Calculated properties

crystal & symmetry & case & experiment & functional & remark & result \\
\hline
SnSi7C8 & Pm & +0.75% biaxial strain in the (001) plane & - & GFN1-xTB (tight binding) & - & V/N 11.6 Å³ per atom \\
SnSi4C5 & R3m & - & - & PET-OMat-S (machine-learned potential) & - & bulk modulus 179 GPa \\
diiodine pentoxide & P2$_{1}$/c & (010)-plane biaxial strain: +3%, cell clamped out of plane & - & r²SCAN & - & calculated minimum direct band gap 3.267 eV \\
Cu & Fm-3m & - & C44 = 75 GPa (from elastic measurements), Poisson's ratio = 0.35 (annealed), longitudinal speed of sound = 4.6 km/s (plate (bulk) velocity), transverse speed of sound = 2.27 km/s (298 K, rolled), Debye temperature = 310 K (fcc, X-ray diffraction) & r²SCAN & - & elastic stiffness coefficient c$_{44}$ 91.54 GPa; Poisson's ratio (Hill) 0.342; isotropic aggregate V$_{P}$ 5.098 km/s; transverse wave speed c$_{T}$ in a polycrystalline solid 2.498 km/s; Debye temperature from elastic constants 370.7 K \\
As$_{5}$In$_{7}$PSb & R3m & - & - & PBEsol & - & V/N 28.7 Å³ per atom \\
Al$_{2}$As$_{3}$Ga & P3m1 & biaxially strained by +1.2% in the (0001) plane & - & r²SCAN & - & frequency of the lowest Γ-point optical mode (negative values denote imaginary frequencies) 64.67 1/cm \\
MnSb$_{2}$V & P$\bar{3}$m1 & - & - & PBE & - & electronic DOS in a window of about ±0.2 eV centered on the Fermi energy 0.866 states/eV per atom; average v$_{F}$ 2.400 10⁵ m/s; spin polarization near E$_{F}$ 36.96 %; maximum spin magnetic moment on a single atom 2.981 μB \\
SSe$_{3}$W$_{2}$ & P3m1 & uniaxial strain ∥ [1$\bar{1}$00]: -1.5% & - & GFN1-xTB (tight binding) & doubtful & average electron effective mass 0.58 m₀ \\
TaNbCN & P-6m2 & +2% biaxial strain in the (0001) plane, other dimensions held & - & PBEsol & - & mean nearest-neighbour (NN) spacing 2.238 Å; shortest Nb–neighbor distance in the first coordination shell 2.238 Å; first-shell Nb bond distance (max.) 2.288 Å \\
Pb$_{4}$S$_{3}$Se & R$\bar{3}$m & applied [1$\bar{1}$00]–[0001] shear of +4.5% & - & PBE & - & energy difference ΔE with respect to the unstrained lattice 7.119 meV per atom; shear stress σ$_{s}$ 1.794 GPa \\
O$_{4}$RuTa & P2$_{1}$/c & uniaxial strain ∥ [001]: +3.6% & - & MACE-MPA-0 (machine-learned potential) & - & V/N 10.7 Å³ per atom \\
Mg$_{3}$O$_{4}$Zn & Pm$\bar{3}$m & under 10 GPa pressure & - & LDA & - & static dielectric constant ε$_{0}$ 10.6 \\
vanadium diselenide & - & 2D sheet & - & PBE+rVV10L & - & calculated VBM–CBM gap 0.00 eV \\
CN$_{2}$NbZr$_{2}$ & Pm & - & - & r²SCAN & - & electronic DOS in a window of about ±0.4 eV centered on the Fermi energy 0.480 states/eV per atom \\
BaCaSn$_2$O$_6$ & P4/mmm & - & - & LDA & - & calculated VBM–CBM gap 1.13 eV \\
Al$_{2}$GaInP$_{4}$ & Pmm2 & - & - & PBEsol & - & cell parameter a 3.928 Å; b 7.881 Å; lattice parameter c 5.549 Å; density 3.503 g/cm3; mean nearest-neighbour (NN) spacing 2.382 Å \\